Ni(iPr-dad)2/SiH4/H2 thermal ALD process for NiSi on NiSi(111) with mixed Ni/Si termination, doses: 10 Pa for 2 s then 100 Pa for 10 s then 100 Pa for 10 s, with 5 s purges, iPr-dad: 1,4-diisopropyl-1,4-diazabutadiene / a mean-field microkinetic model on RPBE//rev-vdW-DF2 (worse than guessing on published processes) (remark: this model missed its lab check; growth from the precursor alone may be false; the model has no sink for the precursor's carbon, so any that stays limits growth; no growth of NiSi; that may be false, as this functional puts deposition too far uphill; not yet steady) / net number of Ni atoms deposited per unit area per cycle at 200 °C: 0.0090 atoms/nm² / net number of Si atoms deposited per unit area per cycle at 200 °C: 0.011 atoms/nm² / net number of Ni atoms deposited per unit area per cycle at 300 °C: 0.00 atoms/nm² / net number of Si atoms deposited per unit area per cycle at 300 °C: 0.044 atoms/nm²
thermally activated atomic layer deposition of Ni2Si via a Ni(PF3)4–Si3H8 pulse sequence on (100)-oriented, nickel-terminated δ-Ni2Si (unit cell with b < a < c), doses: 10 Pa for 2 s then 100 Pa for 10 s, with 5 s purges / a mean-field microkinetic model on rev-vdW-DF2 (worse than guessing on published processes) (remark: this model missed its lab check; growth from the precursor alone may be false; saturation is unsure, as dense layers rebuild the surface; unlimited, CVD-like growth from an endless supply of gas, off the film's composition; not yet steady) / net number of Ni atoms deposited per unit area per cycle at 100 °C: 0.39 atoms/nm² / net number of Si atoms deposited per unit area per cycle at 100 °C: 0.78 atoms/nm²
thermal ALD cycle Ni(CH2CHCH2)2 → purge → SiH3N(CH3)2 → purge for NiSi2 on the Si-terminated (111) surface of NiSi2, doses: 10 Pa for 2 s then 100 Pa for 10 s, with 5 s purges / a mean-field microkinetic model on r²SCAN+rVV10//rev-vdW-DF2 (worse than guessing on published processes) (remark: this model missed its lab check; growth from the precursor alone may be false; the model has no sink for the precursor's carbon, so any that stays limits growth; saturation is unsure, as dense layers rebuild the surface; unlimited, CVD-like growth from an endless supply of gas, with solid C favoured; the amount may depend on the film's assumed reach) / net number of Ni atoms deposited per unit area per cycle at 300 °C: 80 atoms/nm² / net number of Si atoms deposited per unit area per cycle at 300 °C: 160 atoms/nm² / net number of Ni atoms deposited per unit area per cycle at 400 °C: 310 atoms/nm² / net number of Si atoms deposited per unit area per cycle at 400 °C: 620 atoms/nm²